Computed values

ωB97M-V/SMD//B3LYP-D4 gives aqueous Ga-P scission with HBr as the etching species (Ga(OH)$_{2}$(H$_{2}$O)-PH$_{2}$ cluster for GaP) (microsolvated by 3 additional H2O, c(preassociated etchant) = 1 mol/L, entering ligand first adds to the metal center) (remark: this method missed its lab check; includes the metal's uptake of water; the metal may hold too few waters) a ΔE$_{el}$(separated reactants → reactant complex) of -95.3 kJ/mol, an electronic energy of the first transition state (Ga-Br bond formation) relative to the separated reactants of -81.9 kJ/mol, an electronic energy of the 1st intermediate (target bond intact, non-water ligand added to the metal) minus the sum of the electronic energies of the isolated reactants of -107.9 kJ/mol, a ΔE$_{elec}$ of transition state TS2 (3-fold H transfer) vs. separated reactants of -29.7 kJ/mol, a ΔE$_{el}$ of INT2 vs. separated reactants (scissile bond intact, new non-aqua ligand on the metal) of -83.7 kJ/mol and an electronic energy of TS3 (Ga-P bond cleavage) relative to the separated reactants of -85.0 kJ/mol.
ωB97M-V/SMD//B3LYP-D4 gives SiGe cluster model Si(GeH$_{3}$)(SiH$_{3}$)(OH)-H undergoing Si-H oxidation by aqueous HO$_{2}$⁻ (multistep oxidation in 1 M etchant with 3 extra explicit solvent waters) (remark: this method missed its lab check) a ΔE$_{el}$(separated reactants → reactant complex) of -69.8 kJ/mol, an electronic energy of the first transition state (Si-O bond formation) relative to the separated reactants of -48.0 kJ/mol, an electronic energy of the intermediate (IM, adduct) relative to the separated-reactant asymptote of -70.4 kJ/mol, an electronic energy of the second transition state relative to the separated reactants (H-O forms, Si-H breaks, O-O breaks and H transfer) of -8.7 kJ/mol and an electronic energy of the product complex relative to the isolated reactants of -508.1 kJ/mol.
ωB97M-V/SMD//B3LYP-D4 gives the aqueous cleavage of the Ge-O bond of Ge(GeH3)3-OGeH3 (a cluster model of germanium's native oxide) by water (in neat water with 3 additional explicit waters, direct route without adduct formation) (remark: this method missed its lab check) a ΔE$_{el}$(separated reactants → reactant complex) of -38.4 kJ/mol, an electronic energy of the transition state relative to the separated reactants (Ge-O forms, Ge-O breaks and 4 H transfers) of 59.9 kJ/mol and an electronic energy of the product complex relative to the isolated reactants of -33.1 kJ/mol.
ωB97M-V/SMD//B3LYP-D4 predicts that hydrolysis of the Ge–Si bond in the SiGe cluster model GeH(GeH$_{3}$)(SiH$_{3}$)-SiH$_{3}$ by H2O in aqueous solution (in neat water with 3 additional explicit waters, direct route without adduct formation) (remark: this method missed its lab check) has a ΔE$_{el}$(separated reactants → reactant complex) of -23.6 kJ/mol, an electronic energy of the first transition state relative to the separated reactants (Ge-O forms and Ge-Si breaks) of 156.1 kJ/mol, an intermediate's electronic energy (after bond scission and attachment of a new group to the center) referenced to the reactants at infinite separation of 149.1 kJ/mol, a ΔE$_{elec}$ of transition state TS2 (2-fold H transfer) vs. separated reactants of 155.7 kJ/mol and an electronic energy of the product complex relative to the isolated reactants of -6.4 kJ/mol.
ωB97M-V/SMD//B3LYP-D4 predicts that aqueous-phase HF$_{2}$⁻ attack cleaving the Zr–N linkage of the Zr(OH)$_{3}$-NH$_{2}$ cluster representing an oxidized zirconium nitride surface (3 additional explicit water molecules, 1 M etchant, pathway in which the metal first binds the incoming group) (remark: this method missed its lab check; includes the metal's uptake of water; the metal may hold too few waters) has a ΔE$_{el}$(separated reactants → reactant complex) of -162.2 kJ/mol, an electronic energy of the first transition state (Zr-F bond formation) relative to the separated reactants of -140.6 kJ/mol, an electronic energy of the 1st intermediate (target bond intact, non-water ligand added to the metal) minus the sum of the electronic energies of the isolated reactants of -195.9 kJ/mol, a second-transition-state electronic energy ΔE measured from the isolated reactants (Zr–F bond making) of -178.6 kJ/mol, a ΔE$_{el}$ of INT2 vs. separated reactants (scissile bond intact, new non-aqua ligand on the metal) of -225.2 kJ/mol and an electronic energy of TS3 (Zr-N bond cleavage) relative to the separated reactants of -180.0 kJ/mol.
ωB97M-V/SMD//B3LYP-D4 gives Ge-Ge bond cleavage in GeH$_{2}$(GeH$_{3}$)-GeH$_{3}$ (a cluster model of germanium) by H$_{2}$F$_{3}$⁻ in aqueous solution (3 extra explicit H2O, [etchant] = 1 M, direct route, no adduct) (remark: this method missed its lab check) a ΔE$_{el}$(separated reactants → reactant complex) of -24.6 kJ/mol, an electronic energy of the transition state relative to the separated reactants (Ge-F forms, Ge-Ge breaks and 3 H transfers) of 103.4 kJ/mol and an electronic energy of the product complex relative to the isolated reactants of -14.0 kJ/mol.
ωB97M-V/SMD//B3LYP-D4 gives the aqueous cleavage of the Si-O bond of Si(CH3)2-O in the ring Si(CH3)2O(SiH2O)2 (a cluster model of a low-k organosilicate) by HF (plus 3 explicit H2O, etchant conc. 1 M, proceeding associatively) (remark: this method missed its lab check) a ΔE$_{el}$(separated reactants → reactant complex) of -21.1 kJ/mol, an E$_{elec}$ rel. to isolated reactants (TS1, Si-F formation, 2 × H transfer) of 27.3 kJ/mol, an electronic energy of the intermediate (IM, adduct) relative to the separated-reactant asymptote of 31.2 kJ/mol, a ΔE$_{el}$(TS2, Si–O cleavage + 2 H transfers) vs. separated reactants of 32.3 kJ/mol and an electronic energy of the product complex relative to the isolated reactants of -51.6 kJ/mol.
ωB97M-V/SMD//B3LYP-D4 gives the Ge-Si oxidation reaction of Ge(SiH$_{3}$)F$_{2}$-SiH$_{3}$ (a molecular model of SiGe) with aqueous peroxyacetic acid (multistep oxidation in 1 M etchant with 3 extra explicit solvent waters) (remark: this method missed its lab check) a ΔE$_{el}$(separated reactants → reactant complex) of -40.4 kJ/mol, an electronic energy of the first transition state (Si–O bond formation with hydrogen transfer) with respect to the isolated reactants of 3.5 kJ/mol, an electronic energy of the first intermediate relative to the separated reactants (with the bond whole) of -28.9 kJ/mol, an electronic energy of the second intermediate relative to the separated reactants (with the bond broken and nothing in its place) of -27.6 kJ/mol, an electronic energy of the third transition state relative to the separated reactants (Ge-O forms, O-O breaks and H transfer) of 5.0 kJ/mol and an electronic energy of the product complex relative to the isolated reactants of -507.1 kJ/mol.
ωB97M-V/SMD//B3LYP-D4 predicts that the aqueous cleavage of the Ge-H bond of GeH(GeH3)2-H (a cluster model of germanium) by HF2⁻ (3 further explicit waters, etchant at 1 mol/L, direct path with no adduct) (remark: this method missed its lab check) has a ΔE$_{el}$(separated reactants → reactant complex) of -25.2 kJ/mol, an electronic energy of the transition state relative to the separated reactants (Ge-F forms, Ge-H breaks and H transfer) of 80.9 kJ/mol and an electronic energy of the product complex relative to the isolated reactants of -16.7 kJ/mol.
ωB97M-V/SMD//B3LYP-D4 predicts that Si–N bond cleavage by F⁻ in the silicon nitride cluster model SiF$_{3}$-NHSiH$_{3}$ in aqueous solution (plus 3 explicit H2O, etchant conc. 1 M, proceeding associatively) (remark: this method missed its lab check) has a ΔE$_{el}$(separated reactants → reactant complex) of -35.4 kJ/mol, an E$_{el}$(INT1, adduct) − E$_{el}$(separated reactants) of -105.5 kJ/mol, a second-transition-state electronic energy ΔE measured from the isolated reactants (Si–O bond making) of -76.4 kJ/mol, an electronic energy of the addition intermediate Int2 relative to the separated-reactant asymptote of -83.9 kJ/mol, a relative electronic energy of TS3 (transfer of 2 H, separated reactants = 0) of -58.7 kJ/mol and an electronic energy of the adduct (third intermediate) referenced to the infinitely separated reactants of -139.7 kJ/mol.
ωB97M-V/SMD//B3LYP-D4 predicts that aqueous Si-N scission with H$_{3}$PO$_{4}$ as the etching species (Si(OH)$_{3}$-NHSi(CH$_{3}$)$_{3}$ cluster for SiCN) (plus 3 explicit H2O, etchant conc. 1 M, proceeding associatively) (remark: this method missed its lab check) has a ΔE$_{el}$(separated reactants → reactant complex) of -68.6 kJ/mol, an electronic energy of the first transition state (Si-O bond formation) relative to the separated reactants of -65.1 kJ/mol, an electronic energy of the intermediate (IM, adduct) relative to the separated-reactant asymptote of -90.3 kJ/mol, an electronic energy of TS2 (Si-N bond cleavage and H transfer) relative to the separated reactants of -62.0 kJ/mol and an electronic energy of the product complex relative to the isolated reactants of -139.5 kJ/mol.
ωB97M-V/SMD//B3LYP-D4 gives hydrolysis of the Si–N bond in the SiCN cluster model Si(NH$_{2}$)$_{3}$-N(CH$_{3}$)$_{2}$ by H2O in aqueous solution (model with 3 extra explicit waters, reacting associatively in pure water) (remark: this method missed its lab check) a ΔE$_{el}$(separated reactants → reactant complex) of -44.9 kJ/mol, an electronic energy of the first transition state (Si-O bond formation) relative to the separated reactants of -0.3 kJ/mol, an electronic energy of the intermediate (IM, adduct) relative to the separated-reactant asymptote of -83.4 kJ/mol, a ΔE(TS2, Si–N cleavage) relative to separated reactants of -72.3 kJ/mol and an electronic energy of the product complex relative to the isolated reactants of -101.1 kJ/mol.
ωB97M-V/SMD//B3LYP-D4 predicts that the aqueous cleavage of the Si-H bond of Si(SiH3)(NH2)(OH)-H (a cluster model of silicon with nitrogen) by OH⁻ (plus 3 explicit H2O, etchant conc. 1 M, proceeding associatively) (remark: this method missed its lab check) has a ΔE$_{el}$(separated reactants → reactant complex) of -73.3 kJ/mol, an electronic energy of the first transition state (Si–O bond formation with hydrogen transfer) with respect to the isolated reactants of -32.6 kJ/mol, an electronic energy of the intermediate (IM, adduct) relative to the separated-reactant asymptote of -65.8 kJ/mol, an electronic energy of the second transition state relative to the separated reactants (Si-H breaks and 2 H transfers) of -20.0 kJ/mol and an electronic energy of the product complex relative to the isolated reactants of -133.4 kJ/mol.
ωB97M-V/SMD//B3LYP-D4 predicts that the aqueous cleavage of the Si-O bond of Si(NHSiH3)(OSiH3)(OH)-OSiH3 (a cluster model of silicon oxynitride) by OH⁻ (3 further explicit waters, etchant at 1 mol/L, associative path) (remark: this method missed its lab check) has a ΔE$_{el}$(separated reactants → reactant complex) of -84.3 kJ/mol, an electronic energy of the first transition state (Si–O bond formation with hydrogen transfer) with respect to the isolated reactants of -43.6 kJ/mol, an electronic energy of the intermediate (IM, adduct) relative to the separated-reactant asymptote of -95.4 kJ/mol, a ΔE(TS2, Si–O cleavage) relative to separated reactants of -59.5 kJ/mol and an electronic energy of the product complex relative to the isolated reactants of -89.8 kJ/mol.
ωB97M-V/SMD//B3LYP-D4 gives the aqueous-phase Si-H cleavage reaction between HF and the Si(GeH$_{3}$)F$_{2}$-H cluster representing SiGe (plus 3 explicit H2O, etchant conc. 1 M, proceeding associatively) (remark: this method missed its lab check) a ΔE$_{el}$(separated reactants → reactant complex) of -22.6 kJ/mol, an electronic energy of the first transition state (Si–F bond formation with hydrogen transfer) with respect to the isolated reactants of -20.3 kJ/mol, an electronic energy of the intermediate (IM, adduct) relative to the separated-reactant asymptote of -44.4 kJ/mol, a TS2 electronic energy referenced to the free reactants (Si-H bond-breaking and H-transfer step) of 13.9 kJ/mol and an electronic energy of the product complex relative to the isolated reactants of -108.0 kJ/mol.
ωB97M-V/SMD//B3LYP-D4 predicts that the aqueous cleavage of the Sn-O bond of Sn(OH)3-OSn(OH)3 (a cluster model of SnO2) by HF with H3O⁺ (3 further explicit waters, etchant at 1 mol/L, its parts already together, a path on which the metal first binds the new group) (remark: this method missed its lab check; includes the metal's uptake of water; the metal may hold too few waters; forms with a further bridge, which can be much lower, were left out) has a ΔE$_{el}$(separated reactants → reactant complex) of -185.2 kJ/mol, an electronic energy of the first transition state (Sn-F bond formation) relative to the separated reactants of -170.4 kJ/mol, an electronic energy change from separated reactants to the intermediate in which the metal has gained a ligand other than water and the bond is still intact of -244.2 kJ/mol, a ΔE(TS2, Sn–O cleavage) relative to separated reactants of -188.2 kJ/mol and an electronic energy of the product complex relative to the isolated reactants of -199.6 kJ/mol.
ωB97M-V/SMD//B3LYP-D4 predicts that the aqueous cleavage of the Si-H bond of SiH-H on an edge of a ten-atom cage cut from silicon and capped with H, as on a (100) face (a cluster model of silicon) by water (in neat water with 3 additional explicit waters, direct route without adduct formation) (remark: this method missed its lab check) has a ΔE$_{el}$(separated reactants → reactant complex) of -23.0 kJ/mol, an electronic energy of the transition state relative to the separated reactants (Si-O forms, Si-H breaks and 4 H transfers) of 94.1 kJ/mol and an electronic energy of the product complex relative to the isolated reactants of -58.1 kJ/mol.
ωB97M-V/SMD//B3LYP-D4 gives the aqueous cleavage of the Hf-O bond of Hf(OH)3-OAl(OH)2(H2O) (a cluster model of doped or mixed HfO2) by OH⁻ (extra explicit H2O: 3, etchant: 1 mol/L, reaction type: hydrolysis) (remark: this method missed its lab check; includes the metal's uptake of water; the metal may hold too few waters; forms with a further bridge, which can be much lower, were left out) a ΔE$_{el}$(separated reactants → reactant complex) of -198.9 kJ/mol, an electronic activation energy ΔE‡ for breaking the Hf–O bond, referenced to infinitely separated reactants of -152.7 kJ/mol and an electronic energy of the product complex relative to the isolated reactants of -181.2 kJ/mol.
ωB97M-V/SMD//B3LYP-D4 gives the aqueous cleavage of the Si-Si bond of SiF-Si across the dimer of a nine-atom cage cut from Si(100) and capped with H (a cluster model of silicon) by F⁻ (plus 3 explicit H2O, etchant conc. 1 M, proceeding associatively) (remark: this method missed its lab check) a ΔE$_{el}$(separated reactants → reactant complex) of -25.6 kJ/mol, an electronic energy of the first transition state (Si-F bond formation) relative to the separated reactants of -36.5 kJ/mol, an E$_{el}$(INT1, adduct) − E$_{el}$(separated reactants) of -49.8 kJ/mol, an electronic energy ΔE of intermediate 2 (after bond scission, with a new group bound to the centre) referenced to the free reactants of -40.3 kJ/mol, an electronic energy of the third intermediate relative to the separated reactants (with the bond broken and a new group on the center) of -46.3 kJ/mol and an electronic energy change from the separated reactants to the fourth transition state (transfer of hydrogen) of -22.4 kJ/mol.
ωB97M-V/SMD//B3LYP-D4 predicts that hydrolysis of the Si–O bond in the SiO$_{2}$ cluster model SiF$_{3}$-OSi(OH)$_{3}$ by H2O in aqueous solution (model with 3 extra explicit waters, reacting associatively in pure water) (remark: this method missed its lab check) has a ΔE$_{el}$(separated reactants → reactant complex) of -46.3 kJ/mol, an electronic energy of the first transition state (Si-O bond formation) relative to the separated reactants of -45.5 kJ/mol, an E$_{el}$(INT1, adduct) − E$_{el}$(separated reactants) of -58.6 kJ/mol, an electronic energy ΔE of the second TS (transfer of H) measured from the separated reactants of -48.8 kJ/mol, an electronic energy of the addition intermediate Int2 relative to the separated-reactant asymptote of -61.5 kJ/mol and an electronic energy of the third transition state (hydrogen transfer) with respect to the separated reactants of -32.7 kJ/mol.
ωB97M-V/SMD//B3LYP-D4 gives the Si-Ge oxidation reaction of SiHF$_{2}$-GeH$_{3}$ (a molecular model of SiGe) with aqueous peroxyacetic acid (multistep oxidation in 1 M etchant with 3 extra explicit solvent waters) (remark: this method missed its lab check) a ΔE$_{el}$(separated reactants → reactant complex) of -31.4 kJ/mol, an electronic energy of the first transition state (Si–O bond formation with hydrogen transfer) with respect to the isolated reactants of -16.7 kJ/mol, an electronic energy of the intermediate (IM, adduct) relative to the separated-reactant asymptote of -30.3 kJ/mol, an electronic energy of the second transition state relative to the separated reactants (Ge-O forms, Si-Ge breaks, O-O breaks and H transfer) of -5.9 kJ/mol and an electronic energy of the product complex relative to the isolated reactants of -520.4 kJ/mol.
ωB97M-V/SMD//B3LYP-D4 predicts that F⁻ attack on a Si(CH$_{3}$)$_{3}$-NHSiH$_{3}$ cluster representing SiCN with Si–N bond rupture in aqueous medium (3 extra explicit H2O, [etchant] = 1 M, direct route, no adduct) (remark: this method missed its lab check) has a ΔE$_{el}$(separated reactants → reactant complex) of -30.6 kJ/mol, an electronic energy of the transition state relative to the separated reactants (Si-F forms, Si-N breaks and H transfer) of 49.1 kJ/mol and an electronic energy of the product complex relative to the isolated reactants of 1.1 kJ/mol.
ωB97M-V/SMD//B3LYP-D4 predicts that the aqueous cleavage of the Ge-Sn bond of GeF3-SnH3 (a cluster model of GeSn) by HF2⁻ (3 further explicit waters, etchant at 1 mol/L, associative path) (remark: this method missed its lab check) has a ΔE$_{el}$(separated reactants → reactant complex) of -32.8 kJ/mol, an electronic energy of the first transition state (Ge–F bond formation with hydrogen transfer) with respect to the isolated reactants of -31.7 kJ/mol, an E$_{el}$(INT1, adduct) − E$_{el}$(separated reactants) of -60.4 kJ/mol, an electronic energy of the second transition state relative to the separated reactants (Ge-F forms and H transfer) of -35.1 kJ/mol, an electronic energy of the addition intermediate Int2 relative to the separated-reactant asymptote of -53.8 kJ/mol and an electronic energy of TS3 (Ge-Sn bond cleavage) relative to the separated reactants of 44.5 kJ/mol.
ωB97M-V/SMD//B3LYP-D4 gives the aqueous cleavage of the Si-O bond of Si(OH)F2-OSi(OH)3 (a cluster model of SiO2) by acid hydrolysis with H3O⁺ (3 further explicit waters, etchant at 1 mol/L, associative path) (remark: this method missed its lab check; probably too high, as the hydronium must stay beside the bond) a ΔE$_{el}$(separated reactants → reactant complex) of -50.8 kJ/mol, an electronic energy of the first transition state (Si-O bond formation) relative to the separated reactants of -25.1 kJ/mol, an E$_{el}$(INT1, adduct) − E$_{el}$(separated reactants) of -39.7 kJ/mol, an electronic energy ΔE of the second TS (transfer of H) measured from the separated reactants of 9.0 kJ/mol, an electronic energy of the addition intermediate Int2 relative to the separated-reactant asymptote of 5.3 kJ/mol and an electronic energy of the third transition state (hydrogen transfer) with respect to the separated reactants of 13.1 kJ/mol.
ωB97M-V/SMD//B3LYP-D4 predicts that the aqueous cleavage of the Sn-N bond of Sn(OH)3-NHSn(OH)3 (a cluster model of the oxidised surface of a nitride of Sn) by HCl (3 further explicit waters, etchant at 1 mol/L, its parts already together, a path on which the metal first binds the new group) (remark: this method missed its lab check; includes the metal's uptake of water; the metal may hold too few waters; forms with a further bridge, which can be much lower, were left out) has a ΔE$_{el}$(separated reactants → reactant complex) of -199.7 kJ/mol, an electronic energy of the first transition state (Sn-Cl bond formation) relative to the separated reactants of -175.8 kJ/mol, an electronic energy change from separated reactants to the intermediate in which the metal has gained a ligand other than water and the bond is still intact of -222.3 kJ/mol, a ΔE(TS2, Sn–N cleavage) relative to separated reactants of -163.9 kJ/mol and an electronic energy of the product complex relative to the isolated reactants of -212.4 kJ/mol.
ωB97M-V/SMD//B3LYP-D4 predicts that the aqueous cleavage of the Si-Si bond of SiH(SiH3)(OH)-SiH3 (a cluster model of silicon) by acid hydrolysis with H3O⁺ (3 further explicit waters, etchant at 1 mol/L, associative path) (remark: this method missed its lab check; probably too high, as the hydronium must stay beside the bond) has a ΔE$_{el}$(separated reactants → reactant complex) of -33.0 kJ/mol, an electronic energy of the first transition state (Si–O bond formation with hydrogen transfer) with respect to the isolated reactants of -4.7 kJ/mol, an electronic energy of the second transition state relative to the separated reactants (Si-Si breaks and 2 H transfers) of 85.2 kJ/mol and an electronic energy of the product complex relative to the isolated reactants of -112.9 kJ/mol.
ωB97M-V/SMD//B3LYP-D4 predicts that the aqueous cleavage of the Si-N bond of Si(NH2)3-NHSi(OH)3 (a cluster model of silicon nitride) by acid hydrolysis with H3O⁺ (3 further explicit waters, etchant at 1 mol/L, associative path) (remark: this method missed its lab check) has a ΔE$_{el}$(separated reactants → reactant complex) of -95.7 kJ/mol, an electronic energy of the first transition state (Si-O bond formation) relative to the separated reactants of -86.3 kJ/mol, an E$_{el}$(INT1, adduct) − E$_{el}$(separated reactants) of -105.3 kJ/mol, an electronic energy ΔE of the second TS (transfer of H) measured from the separated reactants of -92.1 kJ/mol, an electronic energy of the addition intermediate Int2 relative to the separated-reactant asymptote of -92.1 kJ/mol and a relative electronic energy of TS3 (transfer of 2 H, separated reactants = 0) of -76.9 kJ/mol.
ωB97M-V/SMD//B3LYP-D4 gives the aqueous cleavage of the In-O bond of In(OH)2(H2O)-OZn(OH)(H2O)2 (a cluster model of an oxide of In, Ga, Zn or Sn, such as IGZO or ITO) by HF (3 additional explicit water molecules, 1 M etchant, pathway in which the metal first binds the incoming group) (remark: this method missed its lab check; includes the metal's uptake of water; the metal may hold too few waters; forms with a further bridge, which can be much lower, were left out) a ΔE$_{el}$(separated reactants → reactant complex) of -112.4 kJ/mol, an electronic energy of the first transition state (In-F bond formation) relative to the separated reactants of -70.6 kJ/mol, an electronic energy of the 1st intermediate (target bond intact, non-water ligand added to the metal) minus the sum of the electronic energies of the isolated reactants of -114.0 kJ/mol, a ΔE$_{elec}$ of transition state TS2 (2-fold H transfer) vs. separated reactants of -64.7 kJ/mol, a ΔE$_{el}$ of INT2 vs. separated reactants (scissile bond intact, new non-aqua ligand on the metal) of -83.1 kJ/mol and an electronic energy of TS3 (In-O bond cleavage) relative to the separated reactants of -70.8 kJ/mol.
ωB97M-V/SMD//B3LYP-D4 predicts that the aqueous cleavage of the Si-O bond of SiF2-O in the ring SiF2O(SiH2O)2 (a cluster model of strained SiO2) by HF with H3O⁺ (3 further explicit waters, etchant at 1 mol/L, its parts already together, associative path) (remark: this method missed its lab check) has a ΔE$_{el}$(separated reactants → reactant complex) of -36.2 kJ/mol, an electronic energy of the first transition state (Si–F bond formation with hydrogen transfer) with respect to the isolated reactants of -15.6 kJ/mol, an E$_{el}$(INT1, adduct) − E$_{el}$(separated reactants) of -25.7 kJ/mol, an electronic energy ΔE of the second TS (transfer of H) measured from the separated reactants of -20.8 kJ/mol, an electronic energy of the addition intermediate Int2 relative to the separated-reactant asymptote of -28.3 kJ/mol and an electronic energy of TS3 (Si-O bond cleavage) relative to the separated reactants of -28.2 kJ/mol.
ωB97M-V/SMD//B3LYP-D4 gives the GaCl$_{2}$(H$_{2}$O)-NH$_{2}$ + Br$_{2}$ reaction in water (Ga–N bond oxidation, cluster model of GaN) (3 further explicit waters, etchant at 1 mol/L) (remark: this method missed its lab check; includes the metal's uptake of water; the metal may hold too few waters) a ΔE$_{el}$(separated reactants → reactant complex) of -36.5 kJ/mol and an electronic energy of the product complex relative to the isolated reactants of -43.5 kJ/mol.
ωB97M-V/SMD//B3LYP-D4 gives the aqueous cleavage of the Si-N bond of Si(OH)3-NHCH3 (a cluster model of SiCN) by HF2⁻ (3 further explicit waters, etchant at 1 mol/L, associative path) (remark: this method missed its lab check) a ΔE$_{el}$(separated reactants → reactant complex) of -73.5 kJ/mol, an electronic energy of the first transition state (Si-F bond formation) relative to the separated reactants of -61.4 kJ/mol, an electronic energy of the intermediate (IM, adduct) relative to the separated-reactant asymptote of -121.7 kJ/mol, a ΔE(TS2, Si–N cleavage) relative to separated reactants of -100.6 kJ/mol and an electronic energy of the product complex relative to the isolated reactants of -135.3 kJ/mol.
ωB97M-V/SMD//B3LYP-D4 gives the aqueous cleavage of the Si-O bond of Si(CH=CH2)(OH)2-OSiH3 (a cluster model of a low-k film or a silane's monolayer) by OH⁻ (plus 3 explicit H2O, etchant conc. 1 M, proceeding associatively) (remark: this method missed its lab check) a ΔE$_{el}$(separated reactants → reactant complex) of -86.4 kJ/mol, an electronic energy of the first transition state (Si-O bond formation) relative to the separated reactants of -34.6 kJ/mol, an electronic energy of the intermediate (IM, adduct) relative to the separated-reactant asymptote of -68.7 kJ/mol, a ΔE(TS2, Si–O cleavage) relative to separated reactants of -49.8 kJ/mol and an electronic energy of the product complex relative to the isolated reactants of -88.3 kJ/mol.